| Formula | Symmetry | Case | Method | Remark | Result |
|---|---|---|---|---|---|
| Pd2B | Pnnm, orthorhombic | - | BEEF-vdW | - | near-Fermi-level density of states (DOS, window half-width ≈ 0.2 eV) 0.281 states/eV per atom |
| RbKTl2Cl4 | P2/m, monoclinic | neutral point defect Cl_i, 32-atom cell | HSE06 hybrid DFT | - | calculated maximum bandgap in the neighbourhood of the Fermi energy 2.998 eV; calculated highest occupied to lowest unoccupied eigenvalue gap 1.577 eV; net spin magnetic moment per cell 1 μB; largest local spin magnetic moment μ_spin 0.490 μB |
| ZrSnTe2S2 | - | two-dimensional (2D) nanosheet | r²SCAN+rVV10 | - | near-Fermi-level density of states (DOS, window half-width ≈ 0.4 eV) 0.183 states/eV per atom |
| Sc4InAlN6 | P3m1, trigonal | point defect Cd_In, 1 in 4 | HSE06 hybrid DFT | doubtful: it includes the strain energy of another functional's geometry | ΔE_sub 2.33 eV |
| W3MoSe2Te6 | P3m1, trigonal | neutral point defect V_Se (site 1 of 2), 36-atom cell | HSE06 hybrid DFT | - | calculated maximum bandgap in the neighbourhood of the Fermi energy 0.530 eV; calculated highest occupied to lowest unoccupied eigenvalue gap 0.530 eV |
| CrRhPt4 | Cm, monoclinic | - | DFT (PBEsol) | - | cell volume per atom 14.3 Å^3/atom |
| Pd3CuZn | Cmcm, orthorhombic | (110) slab, 7.9 Å film | DFT-LDA | doubtful: it includes the strain energy of another functional's geometry | surface energy 2.08 J m⁻² |
| YbRu2Si2 | I4/mmm, tetragonal | (100) slab, 4.1 Å film | BEEF-vdW | doubtful | near-Fermi-level density of states (DOS, window half-width ≈ 0.2 eV) 0.651 states/eV per atom |